Calculated properties

Compound & Symmetry & Case & Method & Remark & Result \\
\hline
CoNi$_3$Si$_8$ & C2/m & +0.75% (010) biaxial strain & MACE-MPA-0 (machine-learned potential) & - & elastic strain energy 1.202 meV per atom; mean in-plane stress σ$_∥$ (positive = tensile) 1.899 GPa \\
Fe3Co3Ni4 & P4mm & -2% uniaxial strain along [001] & SevenNet-0 (machine-learned potential) & - & elastic strain energy 1.466 meV per atom; σ$_{uniaxial}$ (tensile > 0) -2.041 GPa \\
WMo3Se8 & P-6m2 & +1.5% shear strain between [0001] and [11-20] & PBE+D3(BJ) & - & elastic strain energy 0.310 meV per atom; tangential stress 0.334 GPa \\
CrNbSe$_4$ & - & 2D sheet, -1.2% in-plane biaxial strain & MACE-MPA-0 (machine-learned potential) & - & elastic strain energy 1.509 meV per atom; mean in-plane 2D stress (positive = tensile) -0.603 N/m \\
GeSi$_7$ & R3m & -2% (0001) biaxial strain & GFN1-xTB (tight binding) & - & elastic strain energy 10.25 meV per atom; mean in-plane stress σ$_∥$ (positive = tensile) -3.805 GPa \\
AlN & - & (0001) plane strained biaxially by -1.5%, remaining dimensions unchanged & DFT-PBE & - & elastic strain energy 7.933 meV per atom; mean in-plane stress σ$_∥$ (positive = tensile) -8.055 GPa \\
tetragonal PbTiO$_3$ & P4mm & uniaxially strained by -0.8% along [001] & PW91 & - & elastic strain energy 0.102 meV per atom; σ$_{uniaxial}$ (tensile > 0) -0.215 GPa \\
NiMoAl10 & P312 & -1.5% biaxial strain in the (0001) plane & EAM (force field) & - & elastic strain energy 3.650 meV per atom; mean in-plane stress σ$_∥$ (positive = tensile) -2.463 GPa \\
GaAlO$_3$ & R32 & +1% (0001) biaxial strain & DFT (LDA) & - & elastic strain energy 3.038 meV per atom; mean in-plane stress σ$_∥$ (positive = tensile) 5.327 GPa \\
SnSi$_2$Ge$_3$ & P3m1 & uniaxially strained by +1% along [0001], zero transverse strain & DFT (LDA) & - & elastic strain energy 1.106 meV per atom; σ$_{uniaxial}$ (tensile > 0) 1.534 GPa \\
ZnTe & F-43m & +0.5% biaxial strain in the (110) plane & PET-OMat-S (machine-learned potential) & - & elastic strain energy 0.390 meV per atom; mean in-plane stress σ$_∥$ (positive = tensile) 0.401 GPa \\
CoTiF$_6$ & Fm$\bar{3}$m & -1.5% (001) biaxial strain & DFT-r2SCAN & not the ground state; doubtful: the cells may be in different spin or electronic states, so their differences needn't come from the stated change & elastic strain energy -40.01 meV per atom \\
TaMoN & P4/nmm & -2.25% (110) biaxial strain & MACE-MPA-0 (machine-learned potential) & - & elastic strain energy 20.77 meV per atom; mean in-plane stress σ$_∥$ (positive = tensile) -12.84 GPa \\
WMoS$_2$Se$_2$ & Cm & +0.75% (100) biaxial strain & PET-OMAD-S+D3(BJ) (machine-learned potential) & - & elastic strain energy 1.695 meV per atom; mean in-plane stress σ$_∥$ (positive = tensile) 2.023 GPa \\
IrCo$_3$ & Cmc2$_1$ & +1.6% (001) biaxial strain & PET-OMat-S (machine-learned potential) & - & elastic strain energy 6.418 meV per atom; mean in-plane stress σ$_∥$ (positive = tensile) 5.355 GPa \\
alpha-Si$_3$N$_4$ & P31c & -0.5% (0001) biaxial strain & PET-OMat-S (machine-learned potential) & - & elastic strain energy 0.799 meV per atom; mean in-plane stress σ$_∥$ (positive = tensile) -2.380 GPa \\